With HSE06, we obtain for B4P3N (space group #44) (remark: doubtful: it includes the strain energy of another functional's geometry) a mixing energy relative to BN and BP in the Fmm2 structure of 186.9 meV atom⁻¹.